Ti3SnO8 in P2, (11-1) surface / r2SCAN+rVV10 / surface formation energy: 1.41 J/m²
cubic HfNb3C4 in Pm-3m, (100) face / r²SCAN / surface formation energy: 1.59 J/m²